Calculated properties

## palladium monosilicide (PdSi) [#62], single Pd self-diffusion hop by the vacancy mechanism, 2.91 Å hop along (-0.01, -0.5, -0.38) in fractional coordinates
RPBE + a wind-force scattering model results
remark: the same calculation in r2SCAN missed its lab check; its sign is often wrong in transition metals
K (= Z*w·ρ, j ∥ jump direction, negative along the electron flow): -250 μΩ-cm

## gas-phase reaction SiF3(hmds) → SiF3 + hmds, hmds: bis(trimethylsilyl)amido
CCSD(T)//PBE0-D3(BJ) results
remark: not checked against measurements
enthalpy of bond dissociation at 298 K: 525.9 kJ mol⁻¹

## Ruddlesden-Popper Sr3Ti2O7, (001) film at +2% biaxial strain, space group Cmc21, the ideal Ruddlesden-Popper cell's axes a ≤ b
LDA results
remark: not checked against measurements; functionals give different space groups
length of lattice vector a: 3.927 angstrom
unit-cell edge length b: 3.927 angstrom
length of lattice vector c: 19.753 angstrom
V per formula unit: 152.28 Å^3
mean angle subtended at a shared anion by adjacent octahedral cations: 174.3 °

## ZrO₂:Ge (6.25 cat%) in the monoclinic P21/c phase, on a (001) polar-phase template at +1% epitaxial strain, in its own energetically favored orientation, one Zr₃₀Ge₂O₆₄ quasirandom configuration
PBEsol results
remark: not checked against measurements
energy relative to the polar orthorhombic Pca2_1 film: -46.9 meV per formula unit

## oxygen vacancy point defect in non-crystalline In₂O₃
HSE06 (relaxed in HSE06) results
remark: a learned potential made the glass; not checked against measurements
site-to-site standard deviation of the minimum single-hop vacancy migration barrier, q = +2: 0.31 eV

## shorted MIM capacitor with a wurtzite Al₀.₆₇Sc₀.₃₃N(0001) dielectric and Al(001) electrodes, single-domain ordered-alloy slab with 8 cation planes, minority cations forming zigzag chains, fcc aluminum strained to fit the slab, atomically abrupt interfaces
r2SCAN+rVV10 results
remark: the same calculation in HSE06 missed its lab check; an electrode reconstructed
Schottky barrier for electrons ΦBn (P away from the contact): 0.56 eV
electron barrier height for polarization directed toward the interface: 1.21 eV
hole Schottky barrier height with polarization pointing away from the interface: 2.81 eV
hole SBH at the interface on the head side of the polarization vector: 2.16 eV

## Al-doped Σ3 (112)[11̄0] symmetric tilt grain boundary of fcc Rh, solute replacing Rh at 3.6 Å from the GB plane, coverage of 1 atom per 0.71 nm²
r2SCAN results
remark: this method missed its lab check
segregation energy from substitutional solution in bulk rhodium (negative when the solute is bound): -0.02 eV

## 2H-tungsten disulfide [#194], gold on the tungsten site
r2SCAN+rVV10 with HSE06 band edges results
remark: spin-orbit coupling matters here, and is left out; less sure for a partly filled d or f shell
transition level ε(+/0) measured from the VBM: 0.14 eV
transition level ε(+/0) measured down from the CBM: 1.44 eV
transition level ε(0/-) measured from the VBM: 0.61 eV
transition level ε(0/-) measured down from the CBM: 0.97 eV

## clean W(110) surface, reaction Si(OH)(OtBu)3 → Si(OtBu)3* + OH* (Si(OH)(OtBu)3 = tris(tert-butoxy)(hydroxy)silane), A = 1.13 nm², P = 10 Pa
transition-state theory on rev-vdW-DF2//r2SCAN+rVV10 results
remark: this method missed its lab check on sticking probabilities; crowded by its periodic images; the adsorbed molecule has a nearly broken bond; the saddle may be that of another motion
log10 of the rate constant from the adsorbed state in s⁻¹ at 250 °C: 12.1

## Ru [P63/mmc], solute Si on the (0001) surface, unreconstructed, with the A step (close-packed, with a square microfacet), on the vicinal (01-19) surface with terraces 10.5 Å wide on average, between A and B steps in turn, one Si per 8.1 Å of step, with Si as an adatom on the terrace, in an fcc hollow
PBEsol results
perpendicular distance d⊥ above the bulk-terminated terrace: 1.76 angstrom
minimum Si-Ru distance: 2.37 angstrom

## NH₂/NH-terminated β-Si₃N₄(0001) (6.0 NH₂ nm⁻², 6.0 NH nm⁻²), reaction N-H* + N-Hf(NEtMe)3* → (N)2Hf(NEtMe)2* + HNEtMe (later ligand exchange; following N-H* + Hf(NEtMe)4 → N-Hf(NEtMe)3* + HNEtMe; the grafted Hf is bonded to one NH and one NH2 of the surface), 1.50 nm² surface cell
r2SCAN+rVV10 results
remark: this method missed its lab check on barriers
energy barrier: 0.63 eV
Ea,rev (from adsorbed products): 0.65 eV

## 2H-tungsten diselenide, copper in an interstitial position
HSE06 + a hydrogenic model with r2SCAN's band mass results
remark: a lower state may be missing; a less sure level; less sure for a partly filled d or f shell; this method missed its lab check
transition level ε(+/0) measured from the VBM: 1.46 eV
transition level ε(+/0) measured down from the CBM: 0.06 eV

## 2nd TS of Zr-O scission in ZrO₂ wet etching (etchant HCl, water solvent, cluster model Zr(OH)₃-OZr(OH)₃), 3 further explicit waters, etchant at 1 mol/L, its parts already together, a path on which the metal first binds the new group; at this point: Zr-O breaks
B3LYP-D4/C-PCM results
Zr–O(leaving group) distance: 3.163 angstrom
magnitude of the imaginary vibrational frequency: 101 cm-1

## gas-phase ion-pair formation e⁻ + Ta(OMe)5 → Ta(OMe)4⁺ + OCH3⁻ + e⁻
ωB97M-V//ωB97X-D3(BJ) results
remark: not checked against measurements
0 K thermochemical threshold energy: 7.43 eV

## the gas-phase reaction MoOBr4 → MoBr4 + O
a collision-limit estimate on r2SCAN-D4//PBE0-D3(BJ) results
remark: not checked against measurements
maximum possible log10 k∞ at 200 °C, k∞ in s⁻¹: -35.2
maximum possible log10 k∞ at 300 °C, k∞ in s⁻¹: -26.1
maximum possible log10 k∞ at 400 °C, k∞ in s⁻¹: -19.7

## the reaction AlH2(N(CH3)2)* → AlH(N(CH3)2)* + H* on Al-terminated RuAl(100)
harmonic transition-state theory on r2SCAN+rVV10//rev-vdW-DF2 results
remark: the same calculation in rev-vdW-DF2 missed its lab check on barriers
log₁₀ of the forward rate constant kf (s⁻¹) at 200 °C: 1.6
log₁₀ of the forward rate constant kf (s⁻¹) at 300 °C: 3.6
log₁₀ of the forward rate constant kf (s⁻¹) at 400 °C: 5.0
log₁₀(k_−1/s⁻¹), reverse step, per site with θ = 1 for each reacting adsorbate, T = 300 °C: 10.4
log₁₀ of the surface reaction probability per collision from the gas phase at 300 °C: 0.0

## α-ThSi2-type lanthanum disilicide [#141]
PBEsol results
remark: not checked against measurements
SF, summed over both spins: 25.6 Å⁻²
Fermi velocity averaged over the Fermi surface: 6.93 ×10⁵ m/s
electronic density of states at the Fermi energy, N(EF): 0.541 states/(eV atom)

## substitutional nitrogen impurity (N_O) in amorphous Ga₂O₃, O site, d(Ga–O) = 1.85, 1.85, 1.96 Å in the defect-free cell
DD-PBE0 results
remark: a learned potential made the glass; not checked against measurements, and a related check on crystals missed; one site in one model
transition level ε(+/-) measured down from the CBM: 1.95 eV
transition level ε(+/-) measured from the VBM: 3.03 eV

## attack of H₂SO₄(aq) that breaks the Si–N bond of Si(NH₂)₂(OH)-NHSiH₃ (a cluster representing silicon nitride), 3 more waters included explicitly, 1 mol dm⁻³ etchant with its components already associated, proceeds associatively
LC-ωPBE-D3(BJ)/SMD//B3LYP-D4 results
remark: this method missed its lab check
ΔG(INT3, adduct) vs. separated reactants at 25 °C: -90.3 kJ mol⁻¹
ΔG of adduct intermediate IM4 with respect to the separate reactants at 25 °C: -81.8 kJ mol⁻¹
Gibbs energy of the fifth transition state relative to the separated reactants (Si-O forms, 25 °C): -55.6 kJ/mol
relative free energy ΔG of the adduct IM5 at 25 °C (separated reactants taken as zero): -111.4 kJ mol⁻¹
ΔG(TS6, Si–N cleavage) vs. separated reactants at 25 °C: -81.8 kJ mol⁻¹
product-complex free energy at 25 °C, referenced to the free reactants: -115.0 kJ mol⁻¹

## 4H-silicon carbide, oxygen in an interstitial position, 4H polytype, charge -1, spin 1/2, about Cs symmetry, nucleus: Si with 1 O at 1.63 Å and 3 C at 1.86 to 1.88 Å, with the most spin
r2SCAN on HSE06 geometries results
remark: this charge is never the stable one; probably depends on the cell's size
net spin within the atom's Voronoi cell: 0.199 electrons

## O–Si bond cleavage in adsorbed SiO on Mo(110), leaving O* and Si*
optB88-vdW//rev-vdW-DF2 results
remark: not checked against measurements
ΔE_rxn (species adsorbed separately): -0.94 eV

## fluorinated α-phase Al₂O₃(0001) with 15.3 F per square nanometre, reaction Al(CH3)* + 2 F* → Al vacancy + AlF2(CH3)(g) at a top Al atom (originally bonded to 3 O and 3 F), 1.37 nm² surface cell
HSE06-D3(BJ)//r2SCAN+rVV10 results
remark: not checked against measurements
etch product desorption energy: 3.44 eV

## gas-phase reaction SiF2(CH3)2 → SiF(CH2)(CH3) + HF
rev-vdW-DF2//PBE0-D3(BJ) results
remark: the same calculation in ωB97M-V missed its lab check on main-group barriers; the saddle lies below the separated products
activation enthalpy of an individual reaction step at 298 K: 339.1 kJ mol⁻¹

## rutile (110) TiO₂/ZrO₂ SL, sublayers of 2 and 2 cation planes, respectively, stress-free P1̄ structure
PBEsol results
remark: not checked against measurements
min. optical phonon freq. at Γ (48 atoms/cell, no NAC): 57 cm-1
highest long-wavelength optical phonon frequency (48-atom cell, no longitudinal-transverse splitting): 798 cm-1